Calculations on Cl transfer to the surface (Ti(CH3)Cl3* → Ti(CH3)Cl2* + Cl*) on the Si-terminated C54-TiSi2(111) slab with a preadsorbed Si adlayer of 8.8 atoms nm⁻² (lateral cell area: 1.36 nm²) with harmonic transition-state theory on rev-vdW-DF2 (remark: this method missed its lab check on clean surfaces' barriers; may be too fast, as any rise to the separated fragments isn't counted) yield a log10 of the forward rate constant in s⁻¹ (200 °C) of 8.3, a log10 of the forward rate constant in s⁻¹ (300 °C) of 9.1, a log10 of the forward rate constant in s⁻¹ (400 °C) of 9.6 and a log10 of the reaction probability per collision from the gas (300 °C) of -3.8.

With harmonic transition-state theory on RPBE//rev-vdW-DF2, we obtain for the reaction Ir(acac)(CO)2* → Ir(CO)2* + acac* on Ir(211) precovered with 1.6 acac per nm² (1.82 nm² cell, acac: acetylacetonate) (remark: the layer rearranges into a higher form than its reference, and a lower one may exist; the layer has a lower arrangement that the search missed; the barrier may be too high, as the path starts above the reactants' lowest state; the search may have missed a lower arrangement of the layer; may be too fast, as any rise to the separated fragments isn't counted) a log10 of the forward rate constant in s⁻¹ (200 °C) of 5.8, a log10 of the forward rate constant in s⁻¹ (300 °C) of 7.0 and a log10 of the forward rate constant in s⁻¹ (400 °C) of 7.7.

With harmonic transition-state theory on RPBE//rev-vdW-DF2, we obtain for BH2OC(CH3)(CHC(CH3)(O))* → acac* + BH2* on Ru(10-11) (acac: acetylacetonate) (remark: a lower, chelated state may have been missed) a log10 of the forward rate constant in s⁻¹ (200 °C) of 3.1, a log10 of the forward rate constant in s⁻¹ (300 °C) of 4.8 and a log10 of the forward rate constant in s⁻¹ (400 °C) of 6.0.

With harmonic transition-state theory on optB88-vdW//rev-vdW-DF2, we obtain for the reaction SiFI* → SiI* + F* on Mo/Si-terminated tetragonal MoSi2(110) (remark: the same calculation in rev-vdW-DF2 missed its lab check on barriers; only an estimate, as no saddle converged) a log10 of the forward rate constant in s⁻¹ (200 °C) of 2.6, a log10 of the forward rate constant in s⁻¹ (300 °C) of 4.4, a log10 of the forward rate constant in s⁻¹ (400 °C) of 5.6 and a log10 of the backward rate constant in s⁻¹ (300 °C, per site at unit coverages) of 6.3.

Calculations on the elementary step AlCl2I* + * → AlClI* + Cl* on NiAl(100) with Al termination with harmonic transition-state theory on r2SCAN+rVV10//rev-vdW-DF2 (remark: the same calculation in rev-vdW-DF2 missed its lab check on barriers) yield a log10 of the forward rate constant in s⁻¹ (200 °C) of 9.3, a log10 of the forward rate constant in s⁻¹ (300 °C) of 10.0, a log10 of the forward rate constant in s⁻¹ (400 °C) of 10.4, a log10 of the backward rate constant in s⁻¹ (300 °C, per site at unit coverages) of 9.4 and a log10 of the reaction probability per collision from the gas (300 °C) of 0.0.

Calculations on Al(CH3)2F* dissociation to Al(CH3)2* + F* at the (111) surface of platinum with harmonic transition-state theory on rev-vdW-DF2 (remark: this method missed its lab check on barriers; a bond is so stretched that an adsorbate may be little more than its pieces; the barrier may be far too high, as the path may not begin at the reactant's lowest pose; a reactant or product has no intact minimum) yield a log10 of the forward rate constant in s⁻¹ (200 °C) of -4.3, a log10 of the forward rate constant in s⁻¹ (300 °C) of -1.3 and a log10 of the forward rate constant in s⁻¹ (400 °C) of 0.8.

With harmonic transition-state theory on r2SCAN+rVV10//rev-vdW-DF2, we obtain for the reaction SiI2OC(CH3)(CHC(CH3)(O))* → acac* + SiI2* on Sc/Si-terminated ScSi(010) (axes c < a < b) (acac: acetylacetonate) (remark: the same calculation in rev-vdW-DF2 missed its lab check on barriers; only an estimate, as no saddle converged; a reactant or product has no intact minimum; further bonds break past the saddle) a log10 of the forward rate constant in s⁻¹ (200 °C) of 8.5, a log10 of the forward rate constant in s⁻¹ (300 °C) of 9.2 and a log10 of the forward rate constant in s⁻¹ (400 °C) of 9.7.

With harmonic transition-state theory on RPBE//rev-vdW-DF2, we obtain for the dissociation step *CHCCCHCHC → *CCHCHC + *CHC on O/Rh(211) with 5.6 O atoms per nm² already on the surface (lateral cell area: 1.07 nm²) (remark: the layer rearranges into a higher form than its reference, and a lower one may exist; the search may have missed a lower arrangement of the layer) a log10 of the forward rate constant in s⁻¹ (200 °C) of 2.9, a log10 of the forward rate constant in s⁻¹ (300 °C) of 4.7, a log10 of the forward rate constant in s⁻¹ (400 °C) of 6.1 and a log10 of the backward rate constant in s⁻¹ (300 °C, per site at unit coverages) of -0.3.

Calculations on the dissociation of SiF3I* into SiF3* and I* on the Si-terminated HfSi(210) surface (lattice parameters b < c < a) with harmonic transition-state theory on RPBE//rev-vdW-DF2 yield a log10 of the forward rate constant in s⁻¹ (200 °C) of 8.4, a log10 of the forward rate constant in s⁻¹ (300 °C) of 9.0, a log10 of the forward rate constant in s⁻¹ (400 °C) of 9.5, a log10 of the backward rate constant in s⁻¹ (300 °C, per site at unit coverages) of -0.4 and a log10 of the reaction probability per collision from the gas (300 °C) of -7.0.

Calculations on surface step Mo(N(CH3)2)4(NH3)* → Mo(N(CH3)2)4(NH2)* + H*, β-Mo2N(001), Mo/N termination with harmonic transition-state theory on r2SCAN+rVV10//rev-vdW-DF2 (remark: the same calculation in rev-vdW-DF2 missed its lab check on barriers; may include the slab's own magnetism; the barrier may be far too high, as the path may not begin at the reactant's lowest pose; only an estimate, as no saddle converged) yield a log10 of the forward rate constant in s⁻¹ (200 °C) of 9.4, a log10 of the forward rate constant in s⁻¹ (300 °C) of 10.0, a log10 of the forward rate constant in s⁻¹ (400 °C) of 10.4 and a log10 of the backward rate constant in s⁻¹ (300 °C, per site at unit coverages) of -3.2.

Calculations on the reaction C2H2* → 2 CH* on Ru/Si-terminated CsCl-type RuSi(110) precovered with 14.4 Si per nm² (lateral cell area: 0.97 nm²) with harmonic transition-state theory on rev-vdW-DF2 (remark: this method missed its lab check on clean surfaces' barriers; the surface itself rearranges; an adsorbed state may be short-lived; the barrier may be too high, as the path starts above the reactants' lowest state) yield a log10 of the forward rate constant in s⁻¹ (200 °C) of -6.1, a log10 of the forward rate constant in s⁻¹ (300 °C) of -2.7, a log10 of the forward rate constant in s⁻¹ (400 °C) of -0.2 and a log10 of the backward rate constant in s⁻¹ (300 °C, per site at unit coverages) of -12.1.

With harmonic transition-state theory on rev-vdW-DF2, we obtain for the reaction Al(CH3CH(CH2)CH3)3* → Al(CH3CH(CH2)CH3)2* + CH3CH(CH2)CH3* on Al-terminated θ-CuAl2(001) (remark: this method missed its lab check on barriers; no saddle, as the path falls straight to the products) a log10 of the forward rate constant in s⁻¹ (200 °C) of 9.6, a log10 of the forward rate constant in s⁻¹ (300 °C) of 10.0, a log10 of the forward rate constant in s⁻¹ (400 °C) of 10.3 and a log10 of the backward rate constant in s⁻¹ (300 °C, per site at unit coverages) of 6.9.